Simulation summary

## amorphous InGaZnO4, O atom (neighbours Ga at 1.85 Å (which has 4 O), Zn at 1.87 Å (3 O), In at 2.27 Å (6 O), In at 2.39 Å (6 O); 3.02 Å from the defect) at an O vacancy (charge 0; the missing O was bonded to 2 Ga and 1 Zn; nearest metals Ga at 1.6 Å, Ga at 1.6 Å, Zn at 2.0 Å, Zn at 3.8 Å and In at 3.8 Å)
r2SCAN with half a core hole results
remark: such values missed their lab check; a learned potential made the glass
oxygen K-edge absorption threshold shift ΔE relative to the same atom in the absence of the defect: -0.70 eV
E$_{centroid}$(with defect) − E$_{centroid}$(without defect) for the same atom's O K-edge absorption: -0.04 eV